Crystal & Space group & System & Method & Result \\
\hline
FeSr2SeO6 & Fm-3m & - & DFT-PBEsol & theoretical density 5.713 g cm⁻³; mean NN distance 2.098 Å; a 7.786 Å; mean bond length between the Se site and its 6 nearest neighbours 1.929 Å \\
Cu5Ca & P6/mmm & +1% isotropic strain within the (11-20) plane & DFT-PBE & calculated band gap E_g 0.00 eV \\